Crystal; Symmetry; Method; Remark; Result; experiment
K2MgO2; Ibam; r2SCAN; -; LTC in the direction of easiest heat flow at room temperature from the phonon Boltzmann equation at the r2SCAN level 6.08 W/mK; -
hexagonal HoMn2; P6_3/mmc, No. 194; r2SCAN; 4f moments left out; "max. atomic moment 3.85 μ_B; μ0M 0.00 T; magnitude of the spin polarization at the Fermi level 0.00 %; energy of the lowest non-ferromagnetic order relative to the ferromagnetic state -268 meV per magnetic atom"; saturation moment per atom = 2.5 μB (C14 hexagonal Laves, 4 K, net of Ho and Mn sublattices, neutron profile refinement)
tetragonal Sc5Ir4Si10; P4/mbm, No. 127; r2SCAN; -; "root-mean-square Fermi speed ⟨v_F²⟩^(1/2) 3.72 10⁵ m/s; plasma frequency ωp along a 1.93 eV; plasma frequency along the b axis 1.93 eV; c-axis plasma frequency 4.08 eV"; -
monoclinic Cu2ZnSiSe2S2 (110) surface; C2, No. 5; r2SCAN; -; surface energy per unit area 0.45 J/m2; -
NaInS2; R-3m; r2SCAN+rVV10; -; E_f -1.12 eV atom⁻¹; -
orthorhombic SrZnF4; Cmc2_1, No. 36; r2SCAN, of the electrons alone, at long wavelengths; -; "birefringence Δn 0.027; refractive index 1.516"; SrZnF4 (I41/a): refractive index = 1.455 (at 589 nm)
trigonal CdSb2O6; P-31m, No. 162; the Bethe-Salpeter equation for an X-ray absorption spectrum (on r2SCAN's bands); -; BSE absorption cross-section at the first O K-edge peak 2.01 Mb; -
orthorhombic La4Te3 (201) surface; Cmmm, No. 65; r2SCAN; -; surface energy per unit area 0.43 J/m2; -